tetragonal FeGaMn<sub>2</sub> (space group P4/mmm, No. 123) by PBEsol -> transverse elastic wave velocity in the polycrystal 3.089 km/s, elastic Debye temperature θ<sub>D</sub> 454.7 K